Calculated properties

Hg [P6₃/mmc], (112̄0) face, 16.2 Å thick layer by PBEsol (remark: doubtful) -> mean distance to the nearest neighbour 3.118 Å, distance between the film's outermost nuclei 14.61 Å, shortest distance between two atoms 3.083 Å